First-principles data

Crystal, System, Functional, Remark, "ΔG_rxn (25 °C, each gas at 1 bar) [eV]", "ΔG_rxn (400 °C, each gas at 1 bar) [eV]", "ΔG_rxn (900 °C, each gas at 1 bar) [eV]"
amorphous hydrogenated silicon carbide (a-SiC:H) containing 42 at.% hydrogen (Si40C44H60 model), "reaction Si-Si + H2S → Si-SH + H-Si of one molecule with one Si-Si bond, cleaving one typical 2.47 Å bond, attacked Si center with 3 C and 1 Si ligands, leaving Si with 3 C and 1 Si, angles to the bond at the leaving atom 101°, 110° and 119°", r²SCAN+rVV10, this method missed its lab check on reaction energies; the glass is a bond-switching model, 1.05, 1.71, 2.54